Calculated properties

r²SCAN gives an O atom (bonded to 2 In and 1 Ga; to 2 In, 1 Ga and 1 Zn without the defect; 3.73 Å from the defect) at interstitial H (charge +1; as a hydroxyl; nearest metals In at 2.8 Å, Zn at 2.9 Å, In at 3.0 Å, Zn at 3.0 Å and In at 3.1 Å) in low-density non-crystalline InGaZnO4 (mass density 5.24 g/cm³) (remark: not checked against measurements; a learned potential made the glass; includes a lasting rearrangement of the glass; without the cell's charged background, about 0.2 eV higher per unit of positive charge; with the core hole its sign may differ) a ΔEB(O 1s, initial state) with respect to the pristine-film O average of -0.32 eV and an initial-state chemical shift of the O 1s XPS binding energy from the same atom's defect-free value of -0.10 eV. r²SCAN gives an O atom (bonded to 3 In and 1 Ga; 3.17 Å from the defect) at interstitial H (charge -1; as H on metal; nearest metals In at 1.7 Å, In at 2.1 Å, Zn at 2.5 Å, In at 3.2 Å and In at 3.4 Å) in amorphous 2:1:1 indium-gallium-zinc oxide (remark: not checked against measurements; a learned potential made the glass; usually not the lowest form at this charge; includes a lasting rearrangement of the glass; without the cell's charged background, about 0.2 eV higher per unit of positive charge; with the core hole its sign may differ) a ΔEB(O 1s, initial state) with respect to the pristine-film O average of 0.24 eV and an initial-state chemical shift of the O 1s XPS binding energy from the same atom's defect-free value of 0.15 eV. r²SCAN predicts that an O atom (bonded to 4 In; 3.15 Å from the defect) at an O vacancy (charge +2; the missing O was bonded to 3 In; nearest metals In at 2.1 Å, In at 2.5 Å, In at 3.3 Å, In at 3.4 Å and In at 3.5 Å) in a-In2O3 (remark: not checked against measurements; a learned potential made the glass; includes a lasting rearrangement of the glass; without the cell's charged background, about 0.2 eV higher per unit of positive charge; with the core hole its sign may differ) has a ΔEB(O 1s, initial state) with respect to the pristine-film O average of 0.44 eV and an initial-state chemical shift of the O 1s XPS binding energy from the same atom's defect-free value of 0.47 eV. r²SCAN predicts that an O atom (of a hydroxyl; neighbours In at 2.26 Å (which has 6 O), In at 2.32 Å (5 O), In at 2.41 Å (6 O); H at 0.990 Å; 0.99 Å from the defect) at interstitial H (charge +1; as a hydroxyl; nearest metals In at 2.6 Å, In at 2.7 Å, In at 2.9 Å, In at 3.0 Å and In at 3.2 Å) in non-crystalline In-Zn oxide of metal composition In:Zn = 5:1 (remark: not checked against measurements; a learned potential made the glass; without the cell's charged background, about 0.2 eV higher per unit of positive charge; with the core hole its sign may differ) has a ΔEB(O 1s, initial state) with respect to the pristine-film O average of 0.99 eV and an initial-state chemical shift of the O 1s XPS binding energy from the same atom's defect-free value of 1.50 eV. r²SCAN predicts that an O atom (bonded to 2 In and 1 Ga; 2.58 Å from the defect) at interstitial H (charge -1; as H on metal; nearest metals In at 1.8 Å, Ga at 2.0 Å, Ga at 2.6 Å, Zn at 2.8 Å and In at 3.4 Å) in amorphous 5:1:3 indium-gallium-zinc oxide (remark: not checked against measurements; a learned potential made the glass; usually not the lowest form at this charge; without the cell's charged background, about 0.2 eV higher per unit of positive charge; with the core hole its sign may differ) has a ΔEB(O 1s, initial state) with respect to the pristine-film O average of -0.23 eV and an initial-state chemical shift of the O 1s XPS binding energy from the same atom's defect-free value of -0.11 eV. r²SCAN predicts that an O atom (bonded to 2 In, 1 Ga and 1 Zn; 3.74 Å from the defect) at interstitial H (charge -1; as H on metal; nearest metals In at 1.8 Å, In at 2.5 Å, In at 2.9 Å, Zn at 3.3 Å and Zn at 3.5 Å) in amorphous 4:1:1 indium-gallium-zinc oxide (remark: not checked against measurements; a learned potential made the glass; usually not the lowest form at this charge; includes a lasting rearrangement of the glass; without the cell's charged background, about 0.2 eV higher per unit of positive charge; with the core hole its sign may differ) has a ΔEB(O 1s, initial state) with respect to the pristine-film O average of -0.07 eV and an initial-state chemical shift of the O 1s XPS binding energy from the same atom's defect-free value of -0.21 eV. r²SCAN gives an O atom (bonded to 2 In, 2 Ga and 1 Zn; 3.41 Å from the defect) at interstitial H (charge +1; as a hydroxyl; nearest metals Ga at 2.5 Å, In at 2.5 Å, In at 2.6 Å, Ga at 2.7 Å and In at 2.8 Å) in amorphous 4:2:3 indium-gallium-zinc oxide (remark: not checked against measurements; a learned potential made the glass; without the cell's charged background, about 0.2 eV higher per unit of positive charge; with the core hole its sign may differ) a ΔEB(O 1s, initial state) with respect to the pristine-film O average of -0.18 eV and an initial-state chemical shift of the O 1s XPS binding energy from the same atom's defect-free value of 0.02 eV. r²SCAN gives an O atom (bonded to 1 Ga and 2 Zn; 3.90 Å from the defect) at interstitial H (charge -1; as a hydroxyl; nearest metals Zn at 2.2 Å, In at 2.4 Å, In at 2.6 Å, In at 2.7 Å and Ga at 3.0 Å) in amorphous 3:1:2 indium-gallium-zinc oxide (remark: not checked against measurements; a learned potential made the glass; metals trap two of the electrons, and in HSE06 such forms are almost never as stable as charge +1; without the cell's charged background, about 0.2 eV higher per unit of positive charge; with the core hole its sign may differ) a ΔEB(O 1s, initial state) with respect to the pristine-film O average of 0.06 eV and an initial-state chemical shift of the O 1s XPS binding energy from the same atom's defect-free value of 0.09 eV. r²SCAN predicts that an O atom (bonded to 2 In and 1 Zn; 3.61 Å from the defect) at an O vacancy (charge 0; the missing O was bonded to 1 Ga and 2 Zn; nearest metals Ga at 1.5 Å, Zn at 1.6 Å, Zn at 1.7 Å, Zn at 3.2 Å and Ga at 3.3 Å) in amorphous 1:1:2 indium-gallium-zinc oxide (remark: not checked against measurements; a learned potential made the glass; with the core hole its sign may differ) has a ΔEB(O 1s, initial state) with respect to the pristine-film O average of -0.50 eV and an initial-state chemical shift of the O 1s XPS binding energy from the same atom's defect-free value of -0.03 eV. r²SCAN gives an O atom (bonded to 1 In and 3 Zn; 3.58 Å from the defect) at interstitial H (charge -1; as a hydroxyl; nearest metals Zn at 2.3 Å, Zn at 2.3 Å, Zn at 2.5 Å, In at 2.6 Å and Ga at 2.7 Å) in amorphous 5:1:6 indium-gallium-zinc oxide (remark: not checked against measurements; a learned potential made the glass; it may ionize in a larger cell; metals trap two of the electrons, and in HSE06 such forms are almost never as stable as charge +1; includes a lasting rearrangement of the glass; without the cell's charged background, about 0.2 eV higher per unit of positive charge; with the core hole its sign may differ) a ΔEB(O 1s, initial state) with respect to the pristine-film O average of -0.46 eV and an initial-state chemical shift of the O 1s XPS binding energy from the same atom's defect-free value of -0.43 eV. r²SCAN predicts that an O atom (bonded to 3 In and 1 Ga; 3.44 Å from the defect) at an O vacancy (charge +2; the missing O was bonded to 2 In and 2 Zn; nearest metals In at 2.2 Å, In at 2.3 Å, Zn at 2.4 Å, Zn at 2.8 Å and Zn at 3.0 Å) in amorphous 3:1:1 indium-gallium-zinc oxide (remark: not checked against measurements; a learned potential made the glass; without the cell's charged background, about 0.2 eV higher per unit of positive charge; with the core hole its sign may differ) has a ΔEB(O 1s, initial state) with respect to the pristine-film O average of -0.13 eV and an initial-state chemical shift of the O 1s XPS binding energy from the same atom's defect-free value of 0.01 eV. r²SCAN predicts that an O atom (bonded to 3 Ga; 3.75 Å from the defect) at interstitial H (charge -1; as a hydroxyl; nearest metals Ga at 2.5 Å, Ga at 2.5 Å, Ga at 2.6 Å, Ga at 2.7 Å and Ga at 2.7 Å) in a-Ga2O3 (remark: not checked against measurements; a learned potential made the glass; metals trap two of the electrons, and in HSE06 such forms are almost never as stable as charge +1; includes a lasting rearrangement of the glass; without the cell's charged background, about 0.2 eV higher per unit of positive charge; with the core hole its sign may differ) has a ΔEB(O 1s, initial state) with respect to the pristine-film O average of 0.82 eV and an initial-state chemical shift of the O 1s XPS binding energy from the same atom's defect-free value of 0.12 eV.